formula  space group  system  theory  remark  result
monoclinic SrAg3Ga2  C2/m  -  PET-OMat-S (machine-learned potential)  -  incompressibility 52 GPa
wurtzite cadmium(II) selenide  P63mc  iron substitutional on cadmium (FeCd), 1 in 18  DD-r²SCANH  -  total magnetic moment per cell 4 μB; maximum local spin moment 3.567 μB
orthorhombic Ir2Si  Pnma  -  r²SCAN+SOC  -  near-Fermi-level density of states (DOS, window half-width ≈ 0.4 eV) 0.458 states/eV per atom
In3Al2P4As  Imm2  (010) surface, 8.1 Å film  r2SCAN  -  ionization potential (IP) 5.41 eV
tetragonal LaAuAgGe2  I-4m2  -  PBEsol  -  elastic stiffness c33 153.6 GPa; elastic stiffness c44 57.57 GPa; Poisson's ratio from the Hill-averaged bulk and shear moduli 0.299
orthorhombic La2Pt3As  Fmmm  bismuth substitutional on arsenic (BiAs), 1 in 6  r2SCAN  -  near-Fermi-level density of states (DOS, window half-width ≈ 0.4 eV) 0.442 states/eV per atom
monoclinic Hf2Ti3Ge4(100) surface  P21/c  12.9 Å film  r²SCAN+SOC  doubtful: it includes the strain energy of another functional's geometry  surface formation energy 1.74 J/m²
cubic Cs2RbScF6(110) surface  Fm-3m  9.9 Å film  HSE06  -  ionization potential (IP) 8.60 eV
marcasite-type nickel diselenide(100) surface  -  12.1 Å film  r²SCAN+rVV10  -  near-Fermi-level density of states (DOS, window half-width ≈ 0.2 eV) 0.695 states/eV per atom
cubic Mn2CoGe  F-43m  -  PBEsol  doubtful  near-Fermi-level density of states (DOS, window half-width ≈ 0.4 eV) 0.785 states/eV per atom; spin polarisation in the vicinity of the Fermi level 64.00 %; maximum local spin moment 2.650 μB
FeNi2InC  P4/mmm  neutral In vacancy, 30-atom cell  LDA  not the ground state  near-Fermi-level density of states (DOS, window half-width ≈ 0.4 eV) 0.861 states/eV per atom; spin polarisation in the vicinity of the Fermi level -20.06 %; total magnetic moment per cell 10.21 μB; maximum local spin moment 2.153 μB
tetragonal Ru4CuAl5(101) surface  P4/m  11.0 Å film  vdW-DF2  -  calculated band gap 0.00 eV
Ga5AlP5As  P3m1  neutral Ga vacancy (site 1 of 5), 48-atom cell, from the pure elements  MACE-MPA-0 (machine-learned potential)  -  formation enthalpy 3.11 eV
rhombohedral BaAg8Te6  R-3  neutral silver vacancy defect (VAg) (7-fold site), 30-atom cell  r2SCAN  -  near-Fermi-level density of states (DOS, window half-width ≈ 0.4 eV) 0.577 states/eV per atom
triclinic Zn2MnNbO6  P1  -  PBEsol  -  polycrystalline shear wave velocity 3.426 km/s; elastic-constant Debye temperature TD 519.9 K
monoclinic TaOCl2Br  C2/m  tellurium substitutional on chlorine (TeCl) (2-fold site), 1 in 12  HSE06+D3(BJ)  -  calculated largest energy gap near the Fermi level 1.983 eV; calculated HOMO-LUMO gap 1.983 eV; total magnetic moment per cell 1 μB; maximum local spin moment 0.607 μB